Relaxed structures from a DFT study of Al(CH3CH(CH2)CH3)3 adsorbed on Al/Sc-terminated Al3Sc(111) precovered with 2.0 acac per nm²

They can include metastable forms and reference structures, such as a clean host or a free molecule. Learned potentials proposed many of the starting structures, and made any amorphous part.

A slab (Al85C32H55O8Sc28), relaxed in rev-vdW-DF2 with the first 56 atoms held:
208
Lattice="15.3199 0 0 -7.66 13.2674 0 0 0 30" pbc="T T F"
Sc 0 0 6
Al 7.66 0 6
Al 2.736 0.948 6
Al 10.396 0.948 6
Sc 5.471 1.895 6
Al 13.131 1.895 6
Al 0.547 2.843 6
Al 8.207 2.843 6
Al 3.283 3.791 6
Sc 10.943 3.791 6
Al -1.641 4.738 6
Al 6.019 4.738 6
Sc 1.094 5.686 6
Al 8.754 5.686 6
Al -3.83 6.634 6
Al 3.83 6.634 6
Al -1.094 7.581 6
Sc 6.566 7.581 6
Al 1.641 8.529 6
Al 9.301 8.529 6
Sc -3.283 9.477 6
Al 4.377 9.477 6
Al -0.547 10.424 6
Al 7.113 10.424 6
Al -5.471 11.372 6
Sc 2.189 11.372 6
Al -2.736 12.32 6
Al 4.924 12.32 6
Al 6.019 0.316 8.364
Al 13.678 0.316 8.364
Al 1.094 1.264 8.364
Sc 8.754 1.264 8.364
Al 3.83 2.211 8.364
Al 11.49 2.211 8.364
Sc -1.094 3.159 8.364
Al 6.566 3.159 8.364
Al 1.641 4.107 8.364
Al 9.301 4.107 8.364
Sc 4.377 5.054 8.364
Al 12.037 5.054 8.364
Al -0.547 6.002 8.364
Al 7.113 6.002 8.364
Al 2.189 6.95 8.364
Sc 9.848 6.95 8.364
Al -2.736 7.897 8.364
Al 4.924 7.897 8.364
Sc 0 8.845 8.364
Al 7.66 8.845 8.364
Al -4.924 9.793 8.364
Al 2.736 9.793 8.364
Al -2.189 10.74 8.364
Sc 5.471 10.74 8.364
Al 0.547 11.688 8.364
Al 8.207 11.688 8.364
Sc -4.377 12.636 8.364
Al 3.283 12.636 8.364
Al 4.344 0.597 10.729
Al -0.54 1.534 10.685
Al 7.083 1.595 10.659
Sc 2.19 2.537 10.728
Al 4.939 3.468 10.687
Al 10.416 5.378 10.747
Sc 3.301 8.177 10.716
Sc 8.771 10.142 10.705
Al 3.839 11.06 10.749
Sc -1.092 11.998 10.735
Al 1.632 12.948 10.741
Al -5.97 12.959 10.738
Sc 12.054 0.624 10.809
Al 9.828 2.565 10.755
Al 12.627 3.453 10.799
Al -0.011 4.38 10.815
Sc 7.664 4.439 10.776
Al 2.732 5.362 10.76
Sc -2.169 6.308 10.768
Al 0.54 7.26 10.763
Al 8.239 7.282 10.81
Al -4.375 8.21 10.783
Al 6.036 9.148 10.782
Al -1.633 9.152 10.785
Al 1.098 10.119 10.77
Al -3.819 11.075 10.82
Al 6.555 11.972 10.754
Al 5.475 6.275 10.853
Al 10.32 0.953 12.932
Al 1.613 8.592 12.939
Al 7.601 0.151 12.979
Sc 5.465 1.874 13.014
Al 3.468 3.783 13.005
Al 4.403 9.52 13.019
Al 0.559 2.697 13.091
Al 8.155 2.796 13.084
Al 11.42 6.696 13.087
Al 9.326 8.574 13.109
Al 7.104 10.439 13.139
Sc -7.613 13.222 13.062
Al 2.762 0.922 13.178
Al 13.251 1.806 13.228
Sc 10.998 3.766 13.194
Sc 1.111 5.644 13.186
Al 8.904 5.813 13.191
Al 3.772 6.661 13.21
Sc 6.569 7.562 13.214
Al -0.959 7.708 13.236
Sc 2.252 11.421 13.222
Al -2.761 12.326 13.212
Al 5.983 4.674 13.253
Sc -3.28 9.511 13.26
Al -0.57 10.437 13.251
Al -5.455 11.362 13.261
Al 4.993 12.226 13.297
Al -1.666 5.091 13.374
O 4.721 7.983 14.431
O 10.032 0.085 14.496
O 12.433 2.881 14.503
O 9.402 3.201 14.473
O 0.824 3.929 14.501
O 6.514 5.856 14.564
O 0.484 11.444 14.551
O 2.525 6.393 14.661
C 7.923 5.71 15.038
C -2.112 4.03 15.111
C 3.318 12.477 15.084
H 0.928 0.096 15.414
H 4.913 1.84 15.386
H 8.089 7.874 15.419
H 11.323 5.107 15.535
C 1.316 10.911 15.506
H 7.066 12.405 15.547
H -3.038 8.731 15.568
H -1.776 12.775 15.607
H 12.405 0.756 15.683
C 8.839 3.433 15.712
C 0.318 3.483 15.701
C 2.617 11.327 15.671
C 4.565 8.173 15.783
H 0.147 9.125 15.806
C 8.068 4.513 15.921
C 2.486 6.807 15.928
C 8.212 6.902 15.937
H 5.466 10.108 15.87
Al -4.421 11.142 15.902
H 6.612 1.824 15.997
C -1.003 3.491 15.958
C 12.236 4.747 16.046
H 3.314 0.399 16.148
H 1.85 2.055 16.127
H 0.367 6.856 16.069
H -2.1 10.117 16.132
C 7.786 13.032 16.108
C 4.227 13.15 16.103
C 5.579 1.526 16.222
C -3.09 9.636 16.226
H 8.363 10.336 16.181
H 8.88 1.376 16.319
H 9.257 6.863 16.265
H 6.546 8.817 16.381
C 5.496 9.142 16.413
C 0.695 9.886 16.386
H 3.197 10.73 16.377
C 5.427 0.025 16.48
H 14.912 0.66 16.458
H -2.594 5.632 16.48
C 3.498 7.617 16.456
H 4.979 12.444 16.48
C 1.373 2.928 16.606
C -3.708 12.887 16.609
C 9.141 2.371 16.715
C 1.235 6.511 16.673
H 2.18 3.661 16.769
H 1.072 5.437 16.836
H 7.561 6.89 16.832
C -6.242 10.937 16.777
H 10.226 2.351 16.91
H -1.308 3.075 16.93
H 11.924 4.081 16.874
H 7.588 4.586 16.907
H 11.279 0.225 16.961
H 1.442 9.399 17.023
H -0.04 10.395 17.028
H 5.232 2.118 17.089
H -4.119 7.182 17.169
C -6.932 12.225 17.26
H 9.999 8.469 17.401
H -1.592 7.687 17.542
H 3.411 7.873 17.513
H 5.224 9.312 17.464
H 0.958 2.618 17.575
H 1.214 7.017 17.647
H -0.343 13.038 17.565
H 8.609 2.555 17.657
C -3.248 9.097 17.676
H 9.302 10.328 17.675
H -3.988 12.903 17.684
C -1.423 12.871 17.709
C -4.371 8.069 17.773
H -6.178 12.867 17.752
H 6.514 11.295 17.889
H -1.581 11.804 17.936
C -1.956 8.476 18.222
H -1.156 9.221 18.332
H -3.508 9.947 18.34
C 7.305 11.937 18.31
H 5.917 0.177 18.596
H 6.83 12.865 18.672
H 10.798 7.735 18.812
H -2.125 8.019 19.211
H 7.732 11.411 19.177

A slab (Al85C32H55O8Sc28), relaxed in rev-vdW-DF2 with the first 56 atoms held:
208
Lattice="15.3199 0 0 -7.66 13.2674 0 0 0 30" pbc="T T F"
Sc 0 0 6
Al 7.66 0 6
Al 2.736 0.948 6
Al 10.396 0.948 6
Sc 5.471 1.895 6
Al 13.131 1.895 6
Al 0.547 2.843 6
Al 8.207 2.843 6
Al 3.283 3.791 6
Sc 10.943 3.791 6
Al -1.641 4.738 6
Al 6.019 4.738 6
Sc 1.094 5.686 6
Al 8.754 5.686 6
Al -3.83 6.634 6
Al 3.83 6.634 6
Al -1.094 7.581 6
Sc 6.566 7.581 6
Al 1.641 8.529 6
Al 9.301 8.529 6
Sc -3.283 9.477 6
Al 4.377 9.477 6
Al -0.547 10.424 6
Al 7.113 10.424 6
Al -5.471 11.372 6
Sc 2.189 11.372 6
Al -2.736 12.32 6
Al 4.924 12.32 6
Al 6.019 0.316 8.364
Al 13.678 0.316 8.364
Al 1.094 1.264 8.364
Sc 8.754 1.264 8.364
Al 3.83 2.211 8.364
Al 11.49 2.211 8.364
Sc -1.094 3.159 8.364
Al 6.566 3.159 8.364
Al 1.641 4.107 8.364
Al 9.301 4.107 8.364
Sc 4.377 5.054 8.364
Al 12.037 5.054 8.364
Al -0.547 6.002 8.364
Al 7.113 6.002 8.364
Al 2.189 6.95 8.364
Sc 9.848 6.95 8.364
Al -2.736 7.897 8.364
Al 4.924 7.897 8.364
Sc 0 8.845 8.364
Al 7.66 8.845 8.364
Al -4.924 9.793 8.364
Al 2.736 9.793 8.364
Al -2.189 10.74 8.364
Sc 5.471 10.74 8.364
Al 0.547 11.688 8.364
Al 8.207 11.688 8.364
Sc -4.377 12.636 8.364
Al 3.283 12.636 8.364
Al 4.348 0.604 10.745
Al -0.571 1.558 10.716
Al 7.099 1.574 10.688
Sc 2.177 2.53 10.729
Al 9.853 2.558 10.732
Al 4.948 3.476 10.714
Sc 7.7 4.423 10.736
Al 8.235 7.289 10.721
Sc 3.335 8.14 10.731
Al -1.647 9.161 10.738
Al 6.033 9.175 10.706
Al 3.832 11.054 10.742
Al 6.55 11.966 10.74
Al -5.988 12.954 10.743
Sc 12.021 0.615 10.793
Al 12.541 3.474 10.789
Al 2.73 5.345 10.816
Al 10.393 5.396 10.816
Sc -2.164 6.336 10.767
Al 5.49 6.264 10.786
Al 0.563 7.248 10.832
Al -4.382 8.224 10.757
Al 1.118 10.095 10.785
Sc 8.76 10.114 10.751
Al -3.843 11.089 10.796
Sc -1.095 11.961 10.751
Al 1.621 12.979 10.781
Al -0.032 4.395 10.901
Al 4.421 9.552 12.933
Al 7.553 0.098 13.003
Sc 5.457 1.871 13.036
Al -3.859 6.742 13.007
Al 1.686 8.595 12.968
Al 10.326 1.063 13.101
Al 13.226 1.899 13.1
Al 0.531 2.736 13.124
Al 8.128 2.708 13.059
Al 3.482 3.802 13.06
Sc 6.563 7.615 13.051
Sc -7.64 13.238 13.072
Al 2.753 0.931 13.157
Al -1.785 4.628 13.208
Al 6.082 4.691 13.153
Al 8.705 5.837 13.221
Sc -3.296 9.53 13.177
Al 7.079 10.455 13.177
Al -5.484 11.381 13.231
Sc 2.234 11.455 13.215
Al 4.974 12.239 13.234
Al -2.78 12.328 13.215
Sc 1.135 5.711 13.329
Al -1.019 7.698 13.292
Al 9.293 8.522 13.282
Al -0.562 10.376 13.275
Sc 10.823 3.817 13.404
Al 3.896 6.593 13.424
O 1.124 3.884 14.494
O 10.011 0.02 14.568
O -0.396 6.5 14.602
O 0.495 11.323 14.594
O 9.412 4.854 14.728
O 5.203 7.416 14.689
O 2.666 6.46 14.915
C -1.289 5.409 15.106
C 3.31 12.387 15.083
H 0.869 0.345 15.29
H 5.6 0.783 15.316
O 11.431 3.116 15.291
H -2.961 6.812 15.326
C 1.356 10.761 15.499
H 7.062 12.56 15.456
H 12.46 0.609 15.626
H -3.073 8.942 15.633
C 2.654 11.201 15.644
C 0.563 3.801 15.751
H 0.252 8.921 15.77
Al -4.222 11.457 15.788
H 7.048 5.328 15.949
C -2.382 6.081 15.913
H 8.544 10.633 15.92
C -0.569 4.476 16.014
C 9.117 4.752 16.017
C 5.075 7.779 15.956
H 6.005 9.682 16.013
C -7.556 13.225 15.998
C 4.269 13.021 16.066
C 2.8 6.803 16.195
H 7.14 8.358 16.193
H 3.257 0.655 16.288
H 1.645 2.034 16.301
H -3.089 5.35 16.324
C -3.093 9.845 16.286
H -2.05 10.2 16.306
H 3.28 10.58 16.29
C 5.404 0.67 16.415
H -0.469 0.82 16.371
H 8.183 6.628 16.355
C 0.796 9.679 16.358
H 5.012 12.291 16.418
C 11.049 3.27 16.507
C 7.967 5.559 16.517
C 6.128 8.683 16.484
H -1.048 12.131 16.491
H 4.62 2.707 16.559
H 0.705 6.773 16.643
C -6.103 11.225 16.57
C -3.598 13.219 16.58
C 1.374 3.012 16.721
C 3.938 7.443 16.683
H 7.536 0.35 16.799
H -1.928 6.634 16.756
H 11.351 0.108 16.939
H 6.371 2.581 16.872
H 2.33 3.526 16.925
C 9.885 3.981 16.872
H 1.59 9.195 16.937
C 5.399 2.079 17.02
H -0.975 4.364 17.026
H 9.948 8.52 16.953
C -1.092 13.118 16.97
C 1.661 6.54 17.126
H 0.073 10.124 17.062
C -6.869 12.44 17.115
H 12.813 2.241 17.195
H -4.119 7.326 17.334
H 1.625 5.481 17.418
H -5.883 10.565 17.43
C 11.928 2.736 17.61
H 7.79 5.384 17.585
H 6.073 8.794 17.575
H -6.156 13.124 17.613
H 0.842 2.865 17.671
H 3.925 7.734 17.734
C -4.566 8.275 17.662
C -3.512 9.387 17.713
H 6.677 11.334 17.745
H -3.756 13.05 17.67
H 9.615 3.995 17.928
H 1.773 7.134 18.042
H 5.2 2.03 18.105
H -1.741 8.159 18.108
H -1.219 12.969 18.057
H 11.376 2.031 18.25
H -3.973 10.247 18.24
C 7.414 12.034 18.172
H 12.254 3.566 18.258
C -2.313 8.975 18.576
H 6.865 12.908 18.565
H 10.3 8.108 18.653
H -1.627 9.825 18.719
H 7.899 11.527 19.02
H -2.637 8.635 19.574

A slab (Al85C32H55O8Sc28), relaxed in rev-vdW-DF2 with the first 56 atoms held:
208
Lattice="15.3199 0 0 -7.66 13.2674 0 0 0 30" pbc="T T F"
Sc 0 0 6
Al 7.66 0 6
Al 2.736 0.948 6
Al 10.396 0.948 6
Sc 5.471 1.895 6
Al 13.131 1.895 6
Al 0.547 2.843 6
Al 8.207 2.843 6
Al 3.283 3.791 6
Sc 10.943 3.791 6
Al -1.641 4.738 6
Al 6.019 4.738 6
Sc 1.094 5.686 6
Al 8.754 5.686 6
Al -3.83 6.634 6
Al 3.83 6.634 6
Al -1.094 7.581 6
Sc 6.566 7.581 6
Al 1.641 8.529 6
Al 9.301 8.529 6
Sc -3.283 9.477 6
Al 4.377 9.477 6
Al -0.547 10.424 6
Al 7.113 10.424 6
Al -5.471 11.372 6
Sc 2.189 11.372 6
Al -2.736 12.32 6
Al 4.924 12.32 6
Al 6.019 0.316 8.364
Al 13.678 0.316 8.364
Al 1.094 1.264 8.364
Sc 8.754 1.264 8.364
Al 3.83 2.211 8.364
Al 11.49 2.211 8.364
Sc -1.094 3.159 8.364
Al 6.566 3.159 8.364
Al 1.641 4.107 8.364
Al 9.301 4.107 8.364
Sc 4.377 5.054 8.364
Al 12.037 5.054 8.364
Al -0.547 6.002 8.364
Al 7.113 6.002 8.364
Al 2.189 6.95 8.364
Sc 9.848 6.95 8.364
Al -2.736 7.897 8.364
Al 4.924 7.897 8.364
Sc 0 8.845 8.364
Al 7.66 8.845 8.364
Al -4.924 9.793 8.364
Al 2.736 9.793 8.364
Al -2.189 10.74 8.364
Sc 5.471 10.74 8.364
Al 0.547 11.688 8.364
Al 8.207 11.688 8.364
Sc -4.377 12.636 8.364
Al 3.283 12.636 8.364
Sc 3.317 8.179 10.627
Al 4.333 0.593 10.732
Al -0.575 1.552 10.719
Al 7.104 1.601 10.694
Sc 2.176 2.523 10.729
Al 9.844 2.564 10.741
Al 4.935 3.458 10.657
Al 2.7 5.361 10.733
Al 8.221 7.296 10.686
Al -1.653 9.17 10.726
Al 6.028 9.171 10.748
Al 3.806 11.062 10.736
Al 6.542 11.972 10.746
Sc 12.019 0.607 10.834
Al 12.548 3.465 10.793
Sc 7.679 4.464 10.811
Al 10.428 5.394 10.81
Sc -2.129 6.324 10.758
Al 5.433 6.25 10.82
Al 0.561 7.283 10.796
Al -4.365 8.216 10.75
Al 1.109 10.1 10.804
Sc 8.735 10.107 10.829
Al -3.849 11.097 10.81
Sc -1.098 11.969 10.779
Al -6.006 12.939 10.753
Al 1.619 12.99 10.792
Al -0.052 4.351 10.857
Al 4.341 9.531 12.879
Al 7.522 0.14 13.008
Sc 5.417 1.912 12.992
Al 3.445 3.849 12.981
Al -3.758 6.738 13.009
Al 1.712 8.534 12.989
Al 10.294 1.062 13.128
Al 13.235 1.897 13.127
Al 0.562 2.72 13.142
Al 8.12 2.732 13.102
Al 8.881 5.846 13.114
Sc 6.605 7.536 13.093
Al 9.457 8.483 13.144
Sc 7.674 13.222 13.086
Al 2.74 0.922 13.156
Sc 1.055 5.683 13.169
Al 3.713 6.721 13.2
Sc -3.237 9.55 13.182
Sc 2.202 11.462 13.241
Al -1.758 4.615 13.266
Al 6.062 4.659 13.269
Al -1 7.718 13.259
Al -0.527 10.38 13.324
Al -5.47 11.377 13.328
Al 4.967 12.192 13.308
Al -2.774 12.364 13.25
Sc 10.852 3.802 13.423
Al 7.055 10.431 13.353
O 1.257 3.949 14.437
O 6.135 6.041 14.541
O -0.276 6.562 14.557
O 2.301 13.248 14.575
O 9.5 4.975 14.729
O 6.877 8.981 14.662
O 0.539 11.184 14.703
C 4.86 6.64 15.012
C -1.117 5.465 15.12
C 3.31 12.404 15.104
H 0.841 0.488 15.224
O 11.454 3.165 15.326
H -2.916 6.721 15.335
H 4.038 4.654 15.44
C 1.482 10.616 15.514
H 12.355 0.73 15.637
C 2.743 11.163 15.644
H -1.147 13.204 15.593
C 0.804 3.942 15.746
H 0.467 8.706 15.716
H -2.975 8.895 15.665
C 6.009 8.866 15.721
C 5.097 7.869 15.827
Al -3.913 11.497 15.819
H 7.16 12.665 15.77
H 5.84 2.316 15.926
C 4.18 5.625 15.936
C -2.209 6.128 15.939
C -0.319 4.618 16.047
C 9.374 5.097 16.043
H 8.553 7.07 16.04
H 8.78 10.902 15.999
C 0.256 0.129 16.102
H 4.026 0.739 16.113
C 4.191 13.135 16.097
H 1.974 2.22 16.249
H 3.445 10.557 16.22
H 7.377 5.795 16.326
H 3.193 6.001 16.252
C 1.066 9.415 16.308
C -2.902 9.806 16.3
H -1.834 10.08 16.284
H 6.237 10.894 16.367
H -0.275 1.007 16.502
C 11.164 3.442 16.544
H -2.793 5.388 16.498
H 4.95 12.473 16.532
C 6.086 0.234 16.574
C 8.408 6.106 16.556
C -5.806 11.47 16.596
C -3.075 13.174 16.589
C 6.341 1.738 16.727
H 7.417 1.981 16.681
C 1.661 3.175 16.697
H -1.74 6.821 16.658
H 4.473 7.929 16.724
H 1.941 8.884 16.709
H 4.803 5.457 16.836
C 6.217 9.88 16.795
H 11.204 0.237 16.913
H 2.584 3.727 16.933
C 10.135 4.331 16.914
H 10.047 8.703 17.043
H -0.663 4.555 17.085
C -6.444 12.775 17.119
H 12.922 2.392 17.205
H 0.442 9.746 17.155
H 2.013 0.248 17.31
H 7.196 9.728 17.278
H -4.094 7.415 17.355
H -5.603 10.824 17.473
H -0.975 11.643 17.544
C 12.022 2.848 17.634
H 1.129 2.978 17.637
H 8.523 6.249 17.637
H 5.435 9.824 17.565
C -0.808 12.725 17.645
H 0.277 12.91 17.572
H -3.419 13.175 17.648
H 5.94 2.104 17.689
C -4.463 8.387 17.718
C -3.332 9.417 17.745
H 9.982 4.504 17.98
H 11.465 2.082 18.195
H -1.675 8.05 18.191
H -3.725 10.32 18.257
H 12.315 3.625 18.357
H 7.304 11.879 18.361
C -7.171 12.578 18.459
C -2.168 8.935 18.621
H 10.427 8.233 18.721
H -1.407 9.722 18.734
H -1.142 13.023 18.654
H 0.092 0.266 18.841
H -6.485 12.17 19.218
H -2.522 8.667 19.63

A slab (Al85C32H55O8Sc28), relaxed in rev-vdW-DF2 with the first 56 atoms held:
208
Lattice="15.3199 0 0 -7.66 13.2674 0 0 0 30" pbc="T T F"
Sc 0 0 6
Al 7.66 0 6
Al 2.736 0.948 6
Al 10.396 0.948 6
Sc 5.471 1.895 6
Al 13.131 1.895 6
Al 0.547 2.843 6
Al 8.207 2.843 6
Al 3.283 3.791 6
Sc 10.943 3.791 6
Al -1.641 4.738 6
Al 6.019 4.738 6
Sc 1.094 5.686 6
Al 8.754 5.686 6
Al -3.83 6.634 6
Al 3.83 6.634 6
Al -1.094 7.581 6
Sc 6.566 7.581 6
Al 1.641 8.529 6
Al 9.301 8.529 6
Sc -3.283 9.477 6
Al 4.377 9.477 6
Al -0.547 10.424 6
Al 7.113 10.424 6
Al -5.471 11.372 6
Sc 2.189 11.372 6
Al -2.736 12.32 6
Al 4.924 12.32 6
Al 6.019 0.316 8.364
Al 13.678 0.316 8.364
Al 1.094 1.264 8.364
Sc 8.754 1.264 8.364
Al 3.83 2.211 8.364
Al 11.49 2.211 8.364
Sc -1.094 3.159 8.364
Al 6.566 3.159 8.364
Al 1.641 4.107 8.364
Al 9.301 4.107 8.364
Sc 4.377 5.054 8.364
Al 12.037 5.054 8.364
Al -0.547 6.002 8.364
Al 7.113 6.002 8.364
Al 2.189 6.95 8.364
Sc 9.848 6.95 8.364
Al -2.736 7.897 8.364
Al 4.924 7.897 8.364
Sc 0 8.845 8.364
Al 7.66 8.845 8.364
Al -4.924 9.793 8.364
Al 2.736 9.793 8.364
Al -2.189 10.74 8.364
Sc 5.471 10.74 8.364
Al 0.547 11.688 8.364
Al 8.207 11.688 8.364
Sc -4.377 12.636 8.364
Al 3.283 12.636 8.364
Al 4.402 0.642 10.75
Sc 12.033 0.612 10.674
Al -0.541 1.536 10.744
Al 0.017 4.415 10.72
Sc 7.678 4.45 10.687
Al 2.742 5.371 10.711
Al 10.403 5.37 10.746
Al -4.387 8.212 10.741
Sc 3.324 8.217 10.725
Sc 8.777 10.121 10.682
Al -3.816 11.054 10.72
Al 3.834 11.077 10.727
Al 7.116 1.617 10.774
Sc 2.233 2.51 10.766
Al 9.833 2.513 10.785
Al 12.623 3.447 10.806
Al 4.928 3.524 10.764
Sc -2.173 6.279 10.843
Al 5.499 6.341 10.766
Al 0.557 7.262 10.773
Al 8.232 7.294 10.826
Al -1.618 9.153 10.78
Al 1.11 10.087 10.791
Sc -1.039 11.986 10.812
Al 6.552 11.967 10.77
Al -5.987 12.938 10.769
Al 1.634 13.003 10.802
Al 6.032 9.176 10.862
Al 0.507 2.775 12.949
Al -2.775 12.341 12.936
Al 6.009 4.771 13.007
Al 3.759 6.497 13.05
Al 10.413 0.99 13.129
Al 13.112 1.771 13.092
Sc 1.043 5.601 13.138
Al 8.837 5.683 13.105
Al 11.367 6.752 13.078
Al 1.697 8.469 13.066
Sc -3.277 9.512 13.133
Al -5.454 11.369 13.139
Sc 2.161 11.401 13.134
Sc 7.651 13.227 13.124
Al 2.731 0.787 13.241
Sc 5.367 1.972 13.182
Al 8.196 2.921 13.236
Sc 10.978 3.809 13.152
Al 3.318 3.89 13.212
Al -1.026 7.624 13.163
Al 9.304 8.557 13.213
Al 4.324 9.587 13.214
Al 7.162 10.461 13.158
Al 4.931 12.286 13.233
Al 7.695 0.253 13.285
Al -1.571 4.44 13.434
Sc 6.525 7.607 13.424
Al -0.5 10.252 13.364
O 1.141 1.368 14.365
O 3.878 1.351 14.586
O -0.453 5.357 14.612
O 0.618 11.117 14.563
O 12.332 4.429 14.722
O 5.024 8.604 14.718
O -1.926 10.166 14.68
C 3.682 2.733 15.033
C -0.961 6.673 15.05
C 0.115 12.405 15.074
O 6.969 6.781 15.277
C 1.239 2.211 15.482
H 5.821 2.984 15.496
C 12.124 5.517 15.547
C -2.123 11.231 15.544
C -2.31 6.547 15.642
H -0.891 2.441 15.704
C 2.383 2.893 15.721
H 1.026 7.326 15.653
H -4.25 10.954 15.741
C -1.234 12.252 15.664
H 2.103 13.027 15.71
H 10.006 5.19 15.787
C 4.825 3.099 15.97
C 4.72 8.504 16.004
H 2.69 9.212 15.989
C 0.008 7.25 16.073
H 8.771 10.054 16.08
C 1.09 12.911 16.128
H 12.042 0.492 16.152
C 0.012 2.275 16.319
H 4.744 4.155 16.27
H -2.604 7.371 16.299
H 3.905 10.455 16.299
H -1.533 13.06 16.338
C 10.902 5.4 16.402
H -0.303 8.265 16.367
C -3.358 11.113 16.375
H 8.438 0.631 16.502
H 2.358 3.609 16.548
C 6.456 6.774 16.454
C 3.643 9.405 16.512
H -0.141 1.315 16.843
C 5.375 7.599 16.831
H 5.842 12.951 16.762
H 4.806 2.459 16.872
H 7.219 4.852 17.006
H 10.727 6.323 16.972
H 0.05 6.612 16.976
H 8.126 8.667 16.982
H -3.278 10.24 17.046
H -3.521 12.014 16.981
H 1.14 12.21 16.983
H -6.908 12.45 16.982
C 12.503 0.051 17.051
H 0.09 3.086 17.056
H 11.021 4.559 17.107
C 8.594 9.657 17.092
H 4.241 12.44 17.343
H 6.743 10.7 17.405
C 7.098 5.852 17.452
H 3.495 9.282 17.593
H 9.575 9.52 17.578
H 10.647 1.975 17.661
H 8.112 6.217 17.689
H 13.12 1.939 17.863
H 5.043 7.554 17.869
C 7.724 10.611 17.913
C 8.358 12.014 17.999
C 12.555 1.051 18.205
H -5.905 11.899 18.315
H 2.279 1.455 18.396
H 6.525 5.775 18.384
C 11.138 1.53 18.543
H 10.517 0.685 18.884
H 3.446 2.555 19.157
C 2.824 1.663 19.335
H 11.153 2.282 19.347
H 7.044 9.019 19.261
C 7.478 10.03 19.31
Al 7.532 13.228 19.34
C 13.267 0.452 19.434
H 0.303 2.885 19.354
H 3.496 0.81 19.519
H 5.045 12.812 19.744
H 8.425 9.96 19.872
H 6.779 10.652 19.901
H 1.509 3.992 20.045
C 0.939 3.07 20.238
H 13.172 1.149 20.288
C 1.862 1.878 20.507
C 1.048 0.604 20.81
H 0.266 3.256 21.089
H -5.914 13.053 21.071
H 2.475 2.133 21.393
H 0.43 0.778 21.711
